At the vdW-DF2 level, SnBr4 adsorbed on the bare (111) facet of Cu (coverage 1.14 per nm², reacted: split into SnBr2 (on Cu) and 2 × Br (on Cu), 2 Br-Sn bonds opened) shows a shortest bond length between an Br atom of the adsorbate and an Cu atom of the surface of 2.60 Å.